DFT results

| crystal | space group | case | theory | remark | result |
|---|---|---|---|---|---|
| Co<sub>10</sub>Ni<sub>3</sub>Si<sub>30</sub> | R-3m | (0001) facet | the study of adsorption in HSE06+D4 (starting from r2SCAN's structures) | - | adsorption energy of H by HSE06+D4 -0.64 eV; adsorption energy of S by HSE06+D4 -0.46 eV; adsorption energy of H less that of S by HSE06+D4 -0.18 eV |
| chalcopyrite CuGaS<sub>2</sub> | - | (110) facet, slab: large | the study of adsorption in HSE06+D4 (starting from r2SCAN's structures) | - | adsorption energy of H by HSE06+D4 0.74 eV |
| Cr<sub>2</sub>Ta<sub>2</sub>O<sub>11</sub> | R-3m | (0001) facet | the study of adsorption in HSE06+D4 (starting from r2SCAN+rVV10's structures) | - | adsorption energy of H by HSE06+D4 -1.14 eV |
| PtIn | P6<sub>3</sub>/mmc | (11-20) facet | the study of adsorption in HSE06+D4 (starting from r2SCAN's structures) | - | adsorption energy of H by HSE06+D4 -0.60 eV; adsorption energy of S by HSE06+D4 -0.81 eV; adsorption energy of H less that of S by HSE06+D4 0.21 eV |
| Mg4ZnO5 | I4/mmm | (110) surface | the study of adsorption in HSE06+D4 (starting from r2SCAN's structures) | at this coverage | adsorption energy of H by HSE06+D4 1.47 eV |
| Pt<sub>2</sub>CuIn | P4/mmm | (111) facet | the study of adsorption in HSE06+D4 (starting from r2SCAN's structures) | - | adsorption energy of H by HSE06+D4 -0.77 eV |
| WGeSi | I4mm | (001) facet | the study of adsorption in HSE06+D4 (starting from r2SCAN's structures) | - | adsorption energy of H by HSE06+D4 -0.79 eV; adsorption energy of Cl by HSE06+D4 -1.64 eV; adsorption energy of H less that of Cl by HSE06+D4 0.85 eV |
| Pt<sub>4</sub>SiAs<sub>5</sub>Se<sub>2</sub> | P2<sub>1</sub> | (001) facet | the study of adsorption in HSE06+D4 (starting from r2SCAN's structures) | - | adsorption energy of H by HSE06+D4 -0.66 eV; adsorption energy of S by HSE06+D4 0.07 eV; adsorption energy of H less that of S by HSE06+D4 -0.74 eV |
| Cu<sub>2</sub>SiS<sub>3</sub> | C2 | (100) facet, slab: large | the study of adsorption in HSE06+D4 (starting from r2SCAN's structures) | at this coverage | adsorption energy of H by HSE06+D4 -0.31 eV |
| Ag<sub>5</sub>Cl | P-3m1 | (0001) facet | the study of adsorption in HSE06+D4 (starting from r2SCAN's structures) | - | adsorption energy of H by HSE06+D4 0.03 eV; adsorption energy of CO by HSE06+D4 -0.24 eV; adsorption energy of H less that of CO by HSE06+D4 0.27 eV |